First-principles data

compound & case & method & μ_spin(q = +3) [μB] & μ_spin(q = +1) [μB] \\
\hline
wurtzite ZnO & Ga–vacancy defect pair (GaZn–VO) & HSE06 & 0 & 0 \\